Simulation summary

C3H7N3O3S (P2_1/c, monoclinic) was studied in r2SCAN+rVV10, where its average Bader charge of C equals 0.66 e, its average Bader charge of H equals 0.27 e, its average Bader charge of O equals -1.42 e, its average Bader charge of N equals -0.99 e and its average Bader charge of S equals 3.36 e.
ZnSrAsCl (R-3m, rhombohedral) was studied in r2SCAN+rVV10, where its number of 3d electrons per zinc atom in filled states equals 10, its occupied Zn 3d band centre relative to the VBM equals -6.99 eV, its number of 4s electrons per arsenic atom in filled states equals 1.8, its occupied As 4s band centre relative to the VBM equals -10.58 eV, its number of 4p electrons per arsenic atom in filled states equals 4.8 and its occupied As 4p band centre relative to the VBM equals -2.29 eV.